Computed values

## C₂Ge₇Sn [I4̄m2, no. 119], +0.75% uniaxial strain along [100]
r²SCAN results
remark: doubtful
DOS within ~0.2 eV of E_F: 0.147 states/eV per atom